Q: What does GGA-PBEsol give for niobium phosphide in I41md?
A: The volume is 15.5 Å³/atom.